Crystal & System & Functional & Remark & Result \\
\hline
clean Ru(0001) & reaction Ru(tmm)(CO)3 → Ru(tmm)(CO)2* + CO* (Ru(tmm)(CO)3 = tricarbonyl(trimethylenemethane)ruthenium) at a full inhibitor layer of imidazole (bound by imidazole → C3H3N2* + ½ H2; 4.4 per nm²), less one molecule per cell,, 1.57 nm² cell & r2SCAN+rVV10 & not checked against measurements; the inhibitors move aside, over an unknown barrier; the top may be a constrained point on the way into the layer & ETS relative to the separated reactants 0.49 eV; ΔETS, inhibited minus uninhibited surface, each at its best site 4.43 eV \\
clean TiN(100) & reaction Mo(CO)6 → Mo(CO)5* + CO* at a full inhibitor layer of methanesulfonic acid (bound by MeSO3H → CH3SO3* + ½ H2; 5.6 per nm²), less one molecule per cell,, 1.78 nm² cell & rev-vdW-DF2//r2SCAN+rVV10 & not checked against measurements; a surface atom is drawn up, over an unknown barrier; from a constrained structure, not a true saddle; its electronic state is in doubt & ETS relative to the separated reactants 3.90 eV; Ea from the adsorbed state 4.57 eV; ΔETS, inhibited minus uninhibited surface, each at its best site 4.47 eV \\
non-crystalline HfO2 with 6.7 surface OH groups per square nanometer & reaction HfCl4 → HfCl3* + Cl* at a full inhibitor layer of imidazole (bound by imidazole + OH* → C3H3N2* + H2O; 3.3 per nm²), 1.19 nm² cell & HSE06-D3(BJ)//r2SCAN+rVV10 & not checked against measurements; from a constrained structure, not a true saddle; one patch of a glass that a learned potential made & ETS relative to the separated reactants -1.61 eV; Ea from the adsorbed state 0.77 eV; ΔETS, inhibited minus uninhibited surface, each at its best site 0.76 eV \\
bare W(110) & reaction Hf(NMe2)4 → C8H23HfN4* + H* (by C-H scission; Hf(NMe2)4 = tetrakis(dimethylamido)hafnium) at a full inhibitor layer of tris(dimethylamino)(methyl)silane (bound by SiMe(NMe2)3 → SiC5H15N2* + C2H6N*; 1.3 per nm²), less one molecule per cell,, 1.48 nm² cell & rev-vdW-DF2//r2SCAN+rVV10 & not checked against measurements & ETS relative to the separated reactants -1.31 eV; Ea from the adsorbed state 0.34 eV; ΔETS, inhibited minus uninhibited surface, each at its best site 1.73 eV; reaction energy to the adsorbed products, relative to the separated reactants -2.19 eV \\
bare Cu(111) & reaction Ru(tmm)(CO)3 → Ru(tmm)(CO)2* + CO* (Ru(tmm)(CO)3 = tricarbonyl(trimethylenemethane)ruthenium) at a full inhibitor layer of butanoic acid (bound by nPrCOOH → C4H7O2* + ½ H2; 6.1 per nm²), less one molecule per cell,, 1.48 nm² cell & r2SCAN+rVV10 & not checked against measurements; an unconfirmed saddle; the inhibitors move aside, over an unknown barrier & ETS relative to the separated reactants 1.29 eV; Ea from the adsorbed state 1.79 eV; ΔETS, inhibited minus uninhibited surface, each at its best site 1.92 eV \\